cubic Al4SbAs3 [P-43m] | hybrid DFT (HSE06) (remark: doubtful: it includes the strain energy of another functional's geometry) | enthalpy of mixing ΔH_mix from the F-43m end members AlAs and AlSb 29.85 meV atom⁻¹
cubic Al4Sb3As [P-43m] | WC (remark: doubtful: it includes the strain energy of another functional's geometry) | enthalpy of mixing ΔH_mix from the F-43m end members AlAs and AlSb 22.76 meV atom⁻¹